Computed values

Formula; Space group; Theory; Mean atomic volume [A^3/atom]
Cu2CdSiS2Te2; Fmm2; DFT (r2SCAN); 23.3
SnSiO4; P-42_1m, #113; DFT-PBEsol; 9.9
Ru3Zn; Pmmm; DFT-PBEsol; 13.3
Ca2RuZn3; R-3m; DFT (r2SCAN); 18.6